Formula & Symmetry & Theory & Result & measured \\
\hline
monoclinic europium orthosilicate & - & DFT-r2SCAN & conduction-band effective mass at 24° from [101] 0.44 m_e; conduction-band effective mass at 15° from [10−1] 0.50 m_e; electron effective mass along b 0.54 m_e & - \\
LiPuI3 & P2_1/m, No. 11 & r²SCAN+rVV10 & electron effective mass along b 8.1 m_e; conduction-band effective mass at 8° from [101] 27 m_e & - \\
La3Mn2Sb3O14 & R-3m & r²SCAN+U & in-plane (ab) electron effective mass 0.42 m_e; c-axis electron effective mass 0.50 m_e & - \\
Ga2Te3 & Imm2 & r²SCAN+rVV10 & me*[100] 0.17 m_e; c-axis electron effective mass 0.24 m_e; electron effective mass along b 0.78 m_e & Ga2Te3 (α, cubic, F-43m): electron mass = 0.39 m_e \\
C5H5CuIN3O & C2/c, No. 15 & r²SCAN+rVV10 & conduction-band effective mass 19° off the bc-plane normal 4.8 m_e; electron effective mass along b 18 m_e; electron mass 19° off the c-axis 43 m_e & - \\
Li4TmY3Se8 & R-3m & DFT-r2SCAN & in-plane (ab) electron effective mass 0.48 m_e; c-axis electron effective mass 0.62 m_e & - \\
Sr2Sn(Se4)(OH)6·6H2O & P-1 & r²SCAN+rVV10 & electron effective mass along a direction 2° from [100] 0.20 m_e; electron effective mass m* along a direction tilted 13° from the reciprocal axis b* 0.96 m_e & - \\
wurtzite silicon carbide & - & DFT-r2SCAN & in-plane (ab) electron effective mass 0.43 m_e; c-axis electron effective mass 0.26 m_e & SiC (4H, P63mc): electron mass = 0.29 m_e (along c, axially averaged analysis, ODCR); SiC (6H, P63mc): electron mass = 0.42 m_e (in the basal plane, 300 K, average perpendicular to c) \\
CsNa2Li4B7O14 & P-1, No. 2 & DFT-r2SCAN & effective mass of electrons at an angle of 21° to the crystallographic b axis 0.65 m_e; electron effective mass along a direction 12° from [100] 0.73 m_e; conduction-band effective mass at 16° from [111] 0.79 m_e & - \\
C15H10N4 & P-1, No. 2 & r²SCAN+rVV10 & effective mass of electrons at an angle of 8° to the crystallographic b axis 4.3 m_e; conduction-band effective mass at 3° from [1−11] 12 m_e & - \\
Sr4TeS3 & R-3m & r²SCAN+rVV10 & in-plane (ab) electron effective mass 0.40 m_e; c-axis electron effective mass 0.42 m_e & - \\
CdSbO2Cl & P2_1/m, No. 11 & DFT-r2SCAN & electron effective mass along a direction 6° from [100] 0.54 m_e; electron effective mass along b 0.90 m_e; electron m* at 6° relative to the a–b plane normal 1.0 m_e & - \\